{"compound": "MoTe2 (molybdenum(IV) telluride)", "system": "sheet, two monolayers stacked with a 180° twist, tellurium over hollow sites", "method": "r²SCAN", "ionisation energy [eV]": 5.00}
{"compound": "Al2GaInO6", "space_group": "Cm", "system": "SL with (m, n) = (1, 1)", "method": "r²SCAN", "hole effective mass m_h* harmonically averaged over directions [m₀]": 3.229}
{"compound": "WSeTe", "system": "sheet, two layers, turned 180°, Se over W", "method": "rVV10", "a [angstrom]": 3.470, "⟨d_NN⟩ [angstrom]": 2.645, "out-of-plane distance between the outermost atoms [angstrom]": 10.40, "spacing d between monolayer centers in the bilayer [angstrom]": 6.871}
{"compound": "Mo6NbW", "space_group": "Pmmm", "system": "SL with (m, n) = (2, 2)", "method": "PBE+SOC", "remark": "doubtful: it includes the strain energy of another functional's geometry", "E_f [eV atom⁻¹]": -0.04}
{"compound": "ScAlB2N4", "space_group": "P3m1", "system": "2 + 2 superlattice", "method": "GGA-PBE", "hole effective mass m_h* harmonically averaged over directions [m₀]": 0.980}
{"compound": "Ti2Pt2GeSi", "space_group": "P-4m2", "method": "LDA", "hole effective mass m_h* harmonically averaged over directions [m₀]": 0.708}
{"compound": "SnS2", "system": "sheet, two layers, parallel, S over S", "method": "PBE+D3(BJ)", "EA [eV]": 5.24}
{"compound": "NbS3Se2Ta2Te3W", "space_group": "P3m1", "system": "SL with (m, n) = (1, 1)", "method": "rVV10", "crystal density [g cm⁻³]": 7.578, "⟨d_NN⟩ [angstrom]": 2.618, "a [angstrom]": 3.497, "c lattice constant [angstrom]": 26.39, "mean W–neighbor distance (6 nearest neighbors) [angstrom]": 2.678, "mean Nb–neighbor distance (6 nearest neighbors) [angstrom]": 2.537}
{"compound": "CdSSeZn", "space_group": "Pmm2", "system": "SL with (m, n) = (3, 3)", "method": "r²SCAN", "m_e* [m₀]": 0.13}
{"compound": "InSe", "system": "sheet, two layers, parallel, Se over a hollow", "method": "r²SCAN+rVV10", "EA [eV]": 4.44}
{"compound": "BiSbTe3", "system": "sheet, two monolayers stacked with a 180° twist, tellurium above tellurium", "method": "PBEsol+D3(BJ)", "remark": "doubtful", "ionisation energy [eV]": 4.91}
{"compound": "Ag3Al3Li2", "space_group": "Pmmn", "system": "SL with (m, n) = (2, 2)", "method": "GGA-PBEsol", "electronic density of states near the Fermi level (within about 0.4 eV) [states/eV per atom]": 0.288}
{"compound": "diamond cubic elemental silicon", "method": "LDA", "Hill shear modulus [GPa]": 63.53, "VRH-averaged elastic modulus E [GPa]": 156.2, "stiffness matrix element C11 [GPa]": 160.1, "stiffness matrix element C12 [GPa]": 64.25, "stiffness matrix element C44 [GPa]": 76.74, "experiment": "shear modulus 66.2 GPa, Young's modulus 160 GPa (298 K), C11 165.64 GPa (diamond, single crystal), C12 63.9 GPa (diamond, 300 K), C44 80.36 GPa"}
{"compound": "alpha-calcium metal", "method": "RPBE", "calculated E_gap [eV]": 0.00, "experiment": "band gap 0 eV (fcc, a metal, no gap)"}
{"compound": "ordered PtSe0.5Te0.5", "system": "sheet, 180°-twisted bilayer, Se-on-Pt stacking", "method": "PBE+D3(BJ)", "electronic density of states near the Fermi level (within about 0.2 eV) [states/eV per atom]": 0.526, "bilayer binding energy [J/m^2]": 0.830}
{"compound": "GaInSSe", "system": "sheet", "method": "HSE06@PBE", "calculated lowest direct bandgap [eV]": 2.190}
{"compound": "SeSnTe", "system": "sheet, 180°-twisted bilayer, Te-on-Se stacking", "method": "revPBE+D3(BJ)", "remark": "doubtful", "E_vac − E_F [eV]": 5.16}
{"compound": "SrO2 (strontium dioxide)", "space_group": "Cmcm", "method": "HSE", "calculated E_gap [eV]": 4.44}
{"compound": "GaInSTe", "system": "sheet, two monolayers stacked with a 180° twist, sulfur over hollow sites", "method": "HSE", "remark": "doubtful", "EA [eV]": 3.43}
{"compound": "ordered NiGa0.5Al0.5", "space_group": "P4/mmm", "method": "LDA", "remark": "doubtful: it includes the strain energy of another functional's geometry", "E_f [eV atom⁻¹]": -0.54}
{"compound": "SiTe2", "system": "sheet, two layers, parallel, Te over a deeper Te", "method": "PBE+D3(BJ)", "electronic density of states near the Fermi level (within about 0.2 eV) [states/eV per atom]": 0.471, "bilayer binding energy [J/m^2]": 0.395}
{"compound": "CHfOTi", "space_group": "R3m", "method": "SevenNet-0 (machine-learned potential)", "bulk modulus B_0 [GPa]": 171}
{"compound": "CoFeNi", "space_group": "Pmm2", "system": "SL with (m, n) = (1, 1)", "method": "PET-OMat-S (machine-learned potential)", "E_f [eV atom⁻¹]": 0.02}
{"compound": "ordered NbAs0.5P0.5", "space_group": "Imm2", "method": "rSCAN", "E_f [eV atom⁻¹]": -0.97}
{"compound": "HgSeTeZn", "space_group": "R3m", "method": "PBE+D4", "remark": "doubtful: it includes the strain energy of another functional's geometry", "E_f [eV atom⁻¹]": -0.26}
{"compound": "EuIn2Si2", "space_group": "P4mm", "method": "GGA-PBE", "electronic density of states near the Fermi level (within about 0.4 eV) [states/eV per atom]": 0.521, "spin polarisation of the electronic states near the Fermi level [%]": 67.08, "maximum spin magnetic moment on a single atom [Bohr magnetons]": 6.711}
{"compound": "Al3As2Ga3P2Sb2", "space_group": "Pm", "system": "SL with (m, n) = (1, 1)", "method": "HSE", "calculated E_gap [eV]": 0.76}
{"compound": "CoNi2Pd", "space_group": "P2/m", "method": "PET-OMat-S (machine-learned potential)", "Hill shear modulus [GPa]": 86.07, "VRH-averaged elastic modulus E [GPa]": 221.8, "highest Γ-point phonon frequency of the simulation cell [cm^-1]": 280.3}
{"compound": "Ru2Co3Ni3", "space_group": "P-4m2", "method": "PET-OMat-S (machine-learned potential)", "Hill shear modulus [GPa]": 93.34, "VRH-averaged elastic modulus E [GPa]": 237.1, "stiffness matrix element C11 [GPa]": 240.0, "stiffness matrix element C12 [GPa]": 129.1, "stiffness matrix element C13 [GPa]": 139.8, "stiffness matrix element C33 [GPa]": 252.8}
{"compound": "Mg3O2Se", "space_group": "P-3m1", "method": "HSE03", "calculated E_gap [eV]": 0.00}
{"compound": "HfTiC2", "space_group": "P4/mmm", "method": "GGA-PBE", "remark": "doubtful: it includes the strain energy of another functional's geometry", "E_f [eV atom⁻¹]": -0.86}
{"compound": "ordered NiGe0.5Si0.5", "space_group": "P21", "method": "MACE-MPA-0 (machine-learned potential)", "cell volume per atom [Å3/atom]": 12.1}